Calculated properties

formula & method & remark & log10 k_fwd (s⁻¹) at 200 °C & log10 k_fwd (s⁻¹) at 300 °C & log10 k_fwd (s⁻¹) at 400 °C \\
\hline
surface reaction SiI2N(CH3)2_ads → N(CH3)2_ads + SiI2_ads on tetragonal WSi2(112), Si termination & harmonic transition-state theory on optB88-vdW//rev-vdW-DF2 & the same calculation in rev-vdW-DF2 missed its lab check on barriers & 12.1 & 12.3 & 12.4 \\